Calculated properties

| crystal | symmetry | functional | result |
|---|---|---|---|
| MgSnF$_{6}$ | P312 | PET-MAD-S 1.6 (machine-learned potential) | shear modulus (Hill average) 39.24 GPa; Young's modulus (Hill average) 94.87 GPa; elastic constant C11 87.61 GPa; elastic constant C12 26.71 GPa; elastic constant C13 37.19 GPa; elastic constant C33 120.2 GPa |
| Rh$_{2}$CuAl | P4/mmm | SevenNet-l3i5 (machine-learned potential) | shear modulus (Hill average) 75.62 GPa; Young's modulus (Hill average) 199.0 GPa; elastic constant C11 318.3 GPa; elastic constant C12 85.86 GPa; elastic constant C13 153.6 GPa; elastic constant C33 208.8 GPa |
| Hf$_{2}$Ru$_{3}$Ni | R$\bar{3}$m | PET-OMat-S (machine-learned potential) | shear modulus (Hill average) 61.06 GPa; Young's modulus (Hill average) 166.9 GPa; elastic constant C11 306.7 GPa; elastic constant C12 203.3 GPa; elastic constant C13 135.3 GPa; elastic constant C33 317.5 GPa |
| Ba4CaBi2O2 | P4/mmm | HISS+SOC | shear modulus (Hill average) 21.23 GPa; Young's modulus (Hill average) 54.34 GPa; elastic constant C11 59.90 GPa; elastic constant C12 38.44 GPa; elastic constant C13 22.89 GPa; elastic constant C33 81.71 GPa |
| CoRhAs$_{2}$ | Pmn2$_{1}$ | PET-OMat-S (machine-learned potential) | shear modulus (Hill average) 60.09 GPa; Young's modulus (Hill average) 158.8 GPa; highest zone-centre vibration of the computed cell 283.9 cm⁻¹; energy of mixing from RhAs and CoAs in the Pnma structure 38.21 meV/atom; Poisson's ratio (Hill average) 0.322; longitudinal speed of sound in a polycrystal 5.116 km/s |
| Pt$_{6}$AgSb | Fm$\bar{3}$m | PET-OMat-S (machine-learned potential) | shear modulus (Hill average) 36.66 GPa; Young's modulus (Hill average) 103.3 GPa; elastic constant C11 214.6 GPa; elastic constant C12 177.3 GPa; elastic constant C44 57.45 GPa; Poisson's ratio (Hill average) 0.409 |
| Al$_{2}$SnSe | I$\bar{4}$2d | LDA | shear modulus (Hill average) 27.69 GPa; Young's modulus (Hill average) 70.91 GPa; elastic constant C11 77.18 GPa; elastic constant C12 44.31 GPa; elastic constant C13 40.17 GPa |
| MgIn2SnO6 | P-3m1 | PET-OMat-S+D3(BJ) (machine-learned potential) | shear modulus (Hill average) 28.76 GPa; Young's modulus (Hill average) 77.77 GPa; elastic constant C11 200.0 GPa; elastic constant C12 97.23 GPa; elastic constant C13 84.32 GPa; elastic constant C33 69.02 GPa |
| KScS$_{2}$ | P$\bar{3}$m1 | LDA | shear modulus (Hill average) 35.63 GPa; Young's modulus (Hill average) 89.69 GPa; elastic constant C11 111.1 GPa; elastic constant C12 39.51 GPa; elastic constant C13 32.25 GPa |
| Zn4CsP2As | P4/mmm | LDA | shear modulus (Hill average) 27.33 GPa; Young's modulus (Hill average) 68.71 GPa; elastic constant C11 110.5 GPa; elastic constant C12 21.15 GPa; elastic constant C13 26.40 GPa; elastic constant C33 65.65 GPa |
| Hg$_{3}$S$_{2}$Se | Imm2 | LDA | shear modulus (Hill average) 15.55 GPa; Young's modulus (Hill average) 43.08 GPa; Poisson's ratio (Hill average) 0.385; longitudinal speed of sound in a polycrystal 3.227 km/s; transverse speed of sound in a polycrystal 1.397 km/s; elastic Debye temperature 158.8 K |
| ordered In$_{0.5}$Al$_{0.25}$Ga$_{0.25}$Te | P1 | PBEsol | shear modulus (Hill average) 13.89 GPa; Young's modulus (Hill average) 34.58 GPa; Poisson's ratio (Hill average) 0.245; longitudinal speed of sound in a polycrystal 2.643 km/s; transverse speed of sound in a polycrystal 1.536 km/s; elastic Debye temperature 164.2 K |
| InAl3N2P2 | P3m1 | PET-OMat-S (machine-learned potential) | shear modulus (Hill average) 45.63 GPa; Young's modulus (Hill average) 118.1 GPa; elastic constant C11 140.0 GPa; elastic constant C12 52.74 GPa; elastic constant C13 68.71 GPa; elastic constant C33 231.0 GPa |
| ordered BeCd$_{0.5}$Hg$_{0.5}$Se$_{2}$ | I$\bar{4}$ | PET-OMat-S+D3(BJ) (machine-learned potential) | shear modulus (Hill average) 28.99 GPa; Young's modulus (Hill average) 75.34 GPa; elastic constant C11 93.83 GPa; elastic constant C12 52.57 GPa; elastic constant C13 49.28 GPa; elastic constant C33 76.86 GPa |
| CsLaSe$_{2}$O$_{8}$ | P$\bar{3}$m1 | BEEF-vdW | shear modulus (Hill average) 8.11 GPa; Young's modulus (Hill average) 21.38 GPa; elastic constant C11 41.15 GPa; elastic constant C12 29.10 GPa; elastic constant C13 9.76 GPa |
| SnAs$_{2}$Te$_{4}$ | R$\bar{3}$m | optB88-vdW | shear modulus (Hill average) 22.40 GPa; Young's modulus (Hill average) 55.47 GPa; elastic constant C11 79.65 GPa; elastic constant C12 19.82 GPa; elastic constant C13 24.35 GPa |